First-principles data

When orthorhombic SnMoO4F2 (#47) (at 2 gigapascals) is calculated with DFT-PBE, the longest F bond length in the first coordination shell is 2.057 Å and the relative volume variation is -1.481 %. When NaLaSn2O6 (Fm-3m) is calculated with DFT-HSE06, the calculated E_gap is 3.49 eV. We ran PBE+D3(BJ) on rhombohedral GaVGe2 (#160) (at 3 gigapascals) and found that its lattice parameter a is 2.787 Å, its c-axis lattice parameter is 28.14 Å, its crystallographic density D_x is 6.999 g/cm3, its mean nearest-neighbour distance is 2.682 Å, its shortest Ge–neighbor distance in the first coordination shell is 2.652 Å and its longest Ge bond length in the first coordination shell is 3.157 Å. When trigonal TiWS3Se (#156) is calculated with GFN1-xTB (tight binding) (remark: without LO-TO splitting), the maximum zone-center phonon frequency (no LO-TO splitting) is 436 1/cm.